{"formula": "fluorine-terminated (0001) surface of α-quartz SiO2 (9.7 F atoms per nm²)", "case": "etch step (*O)2SiF2 + COF2(g) → (*O)SiF3 + *OCOF (COF2 breaking the Si-O back bond), 1.44 nm² slab model", "xc": "HSE06-D3(BJ)//r2SCAN+rVV10 with a CCSD(T) cluster correction", "remark": "not checked against measurements", "adsorption energy before reaction (negative if bound) [eV]": -0.22, "reaction energy (from the separated reactants to the product) [eV]": 0.64}
{"formula": "silicon (100)-(2×1) surface, dimer dangling bonds each saturated by one H", "case": "reaction Si-H* + Hf(NEtMe)4 → Si-Hf(NEtMe)3* + HNEtMe (ligand exchange on a hydrogen-ended surface), lateral cell area of 1.18 nm²", "xc": "r2SCAN+rVV10", "remark": "not checked against measurements", "adsorption energy before reaction (negative if bound) [eV]": -0.81, "reaction energy (from the separated reactants to the separated products) [eV]": 0.02, "reaction energy (from the separated reactants to the separated products, at the best site found) [eV]": -0.25, "reaction energy (from the separated reactants to the adsorbed products, before desorption) [eV]": -0.35, "desorption energy of the gaseous product [eV]": 0.37}